{"compound": "Sr2CaO3", "space_group": "P-3m1", "system": "-1% biaxial strain parallel to (0001)", "method": "r2SCAN meta-GGA", "cell parameter a [Å]": 3.534, "length of lattice vector c [Å]": 8.819, "crystal density [g/cm3]": 4.585, "avg. NN distance rNN [Å]": 2.499, "minimum first-shell coordination distance d_min of Ca [Å]": 2.452, "maximum first-shell Ca–neighbour separation r_max [Å]": 2.452}
{"compound": "CaHgIn2F10", "space_group": "P-1", "method": "GGA-PBEsol", "remark": "without LO-TO splitting", "highest optical phonon frequency at Γ [cm⁻¹]": 540}
{"compound": "RbNaMgO2", "space_group": "C2/c", "method": "TM", "volume per atom [Å^3/atom]": 15.8}
{"compound": "La5YSnSiC2", "space_group": "Immm", "method": "GGA-PBEsol", "bulk modulus B0 [GPa]": 70}
{"compound": "RbKPtC2", "space_group": "P3m1", "method": "GGA-PBEsol", "remark": "doubtful", "εs": 14.7}
{"compound": "Ba2CrSbO6", "space_group": "Fm-3m", "method": "PBE0", "calculated energy gap [eV]": 3.53}
{"compound": "RbMgTlF4", "space_group": "I4mm", "method": "RPA@r²SCAN", "E_form [eV per atom]": -3.02}
{"compound": "Nb2TiMo", "space_group": "Fm-3m", "method": "GGA-PBEsol", "electrical resistivity at 300 K [μΩ-cm]": 20.9}
{"compound": "Ti4GeC2S", "space_group": "P-6m2", "method": "r2SCAN meta-GGA", "volume per atom [Å^3/atom]": 12.9}
{"compound": "Hf2PtS6", "space_group": "P-3m1", "system": "-1% [11-20] uniaxial strain", "method": "r²SCAN+D3(BJ)", "total energy per atom referenced to zero strain [meV per atom]": 1.041, "uniaxial stress (tension positive) [GPa]": -1.585}
{"compound": "Zr3N2", "space_group": "R-3m", "system": "+1.2% [1-100] uniaxial strain", "method": "r2SCAN meta-GGA", "softest optical mode frequency at q = 0 (negative if unstable) [cm⁻¹]": 98.54}
{"compound": "L12 FePd3", "space_group": "Pm-3m", "system": "under 5 GPa", "measured": "FePd3 (Cu3Au (L1_2) type, ordered, Pm-3m) at ambient pressure: ordered moment = 3 μB (for Fe, extrapolated to 0 K, neutron diffraction and magnetization)", "method": "r²SCAN+rVV10", "density of states within about 0.2 eV of the Fermi energy [states/eV per atom]": 0.597, "mean Fermi speed [10⁵ m/s]": 3.974, "spin polarization near the Fermi level [%]": -46.95, "maximum atom-resolved spin moment [Bohr magnetons]": 3.478}